Formula; System; Method; Remark; Result
solid La(C9H19N2)(C5Me5)2 (C9H19N2 has SMILES CCC(=NC(C)C)[N-]C(C)C); molecular crystal, space group P21/c, 4 formula units per primitive cell, hypothetical packing copied from the Y analogue; PBE0-D4//rev-vdW-DF2; the same calculation in rev-vdW-DF2 missed its lab check on differences between like compounds; "static energy of sublimation ΔE_sub, phonons and molecular vibrations excluded 122.2 kJ/mol; enthalpy of sublimation at 298 K, estimated as the static sublimation energy minus 2RT 117.2 kJ/mol; van der Waals (D4) contribution to the static-lattice sublimation energy 147.4 kJ/mol"
solid Sc(C5HMe4)3 (C5HMe4 has SMILES Cc1c(C)c(C)[cH-]c1C); molecular crystal, space group R-3, 2 formula units per primitive cell, hypothetical packing copied from the Lu analogue; r²SCAN+rVV10//rev-vdW-DF2; the same calculation in rev-vdW-DF2 missed its lab check on differences between like compounds; "static energy of sublimation ΔE_sub, phonons and molecular vibrations excluded 158.7 kJ/mol; subl. enthalpy (298 K) 153.5 kJ/mol"
solid Os(C5H4Br)(C5H5) (C5H4Br has SMILES Brc1ccc[cH-]1); molecular crystal, space group P21/m, 2 formula units per primitive cell, hypothetical packing copied from the Ru analogue; r²SCAN-D4//rev-vdW-DF2; the same calculation in rev-vdW-DF2 missed its lab check on differences between like compounds; "static energy of sublimation ΔE_sub, phonons and molecular vibrations excluded 91.5 kJ/mol; subl. enthalpy (298 K) 86.1 kJ/mol; van der Waals (D4) contribution to the static-lattice sublimation energy 56.5 kJ/mol"
solid Ta(iPr-amd)(C5Me5)(NtBu); molecular crystal, space group P212121, 4 formula units per primitive cell; r²SCAN-D4//rev-vdW-DF2; the same calculation in rev-vdW-DF2 missed its lab check on differences between like compounds; "static energy of sublimation ΔE_sub, phonons and molecular vibrations excluded 112.5 kJ/mol; enthalpy of sublimation at 298 K, estimated as the static sublimation energy minus 2RT 107.5 kJ/mol; van der Waals (D4) contribution to the static-lattice sublimation energy 80.3 kJ/mol"
direct conversion of solid Yb2(C5H5)4(NH2)2 into Yb2(C5H5)4(NH2)2 vapor; molecular crystal, space group I222; r²SCAN-D4//rev-vdW-DF2; the same calculation in rev-vdW-DF2 missed its lab check on differences between like compounds; "static energy of sublimation ΔE_sub, phonons and molecular vibrations excluded 134.9 kJ/mol; subl. enthalpy (298 K) 128.7 kJ/mol; van der Waals (D4) contribution to the static-lattice sublimation energy 80.2 kJ/mol"
sublimation 1/2 Zr2(hmds)2(NMe2)4Cl2(s) → ZrC10ClH30N3Si2(g); molecular crystal, space group C2/c, Z = 2 in the primitive cell; PBE0-D4//rev-vdW-DF2; the same calculation in rev-vdW-DF2 missed its lab check on differences between like compounds; "static energy of sublimation ΔE_sub, phonons and molecular vibrations excluded 97.6 kJ/mol; enthalpy of sublimation at 298 K, estimated as the static sublimation energy minus 2RT 92.6 kJ/mol"
solid Cr(C6H9)(C5H5)(CO)2 (C6H9 has SMILES C1=CCCC[CH-]1); molecular crystal, space group P21/c, Z = 4 in the primitive cell; rev-vdW-DF2; "this method missed its lab check on differences between like compounds; this functional's sublimation energies depend on the pseudopotentials"; "static energy of sublimation ΔE_sub, phonons and molecular vibrations excluded 105.9 kJ/mol; subl. enthalpy (298 K) 100.6 kJ/mol; energy cost of breaking up the lattice into free molecules without geometry relaxation 107.5 kJ/mol; intramolecular energy change on going from the crystal conformation to the relaxed gas-phase conformation -1.6 kJ/mol"
solid Ir(C8H13O3)3 (C8H13O3 has SMILES CC([O-])=CC(=O)OC(C)(C)C); hypothetical molecular crystal built by substitution into the Fe analogue's structure, P21/c, 4 f.u. per primitive cell; PBE0-D4//rev-vdW-DF2; the same calculation in rev-vdW-DF2 missed its lab check on differences between like compounds; "static energy of sublimation ΔE_sub, phonons and molecular vibrations excluded 134.8 kJ/mol; enthalpy of sublimation at 298 K, estimated as the static sublimation energy minus 2RT 129.8 kJ/mol; van der Waals (D4) contribution to the static-lattice sublimation energy 171.6 kJ/mol"
sublimation 1/2 Al2(C6H15OSi)4H2(s) → AlC12H31O2Si2(g) (C6H15OSi has SMILES CC(C)(C)[Si](C)(C)[O-]); molecular crystal, space group Pbcn, 4 formula units per primitive cell; PBE0-D4//rev-vdW-DF2; the same calculation in rev-vdW-DF2 missed its lab check on differences between like compounds; "static energy of sublimation ΔE_sub, phonons and molecular vibrations excluded 204.1 kJ/mol; enthalpy of sublimation at 298 K, estimated as the static sublimation energy minus 2RT 199.2 kJ/mol"
solid Fe(C14H8F6) (C14H8F6 has SMILES FC1(F)C(F)(F)C(F)([c-]2cccc2)C1(F)[c-]1cccc1); molecular crystal, space group P21/c, Z = 4 in the primitive cell; rev-vdW-DF2; "this method missed its lab check on differences between like compounds; this functional's sublimation energies depend on the pseudopotentials"; "static energy of sublimation ΔE_sub, phonons and molecular vibrations excluded 103.6 kJ/mol; subl. enthalpy (298 K) 98.5 kJ/mol; energy cost of breaking up the lattice into free molecules without geometry relaxation 107.4 kJ/mol; intramolecular energy change on going from the crystal conformation to the relaxed gas-phase conformation -3.8 kJ/mol"